First-principles data

formula & symmetry & theory & electron mass (along c) [m_e] & electron mass (along b) [m_e] & electron mass (along a) [m_e] \\
\hline
orthorhombic MnV$_2$O$_5$ & No. 63 & r2SCAN+U & 2.2 & 4.5 & 22 \\